Computed values

crystal & case & method & calculated smallest direct gap [eV] \\
\hline
anticotunnite Li$_2$O & -1.5% biaxial strain in the (100) plane & DFT-LDA & 6.098 \\